Formula & Symmetry & System & Functional & Calculated band gap [eV] \\
\hline
Cd2Zn3S2Se3 & Imm2 & ε_[010] = -0.75%, uniaxial & PBEsol & 0.94 \\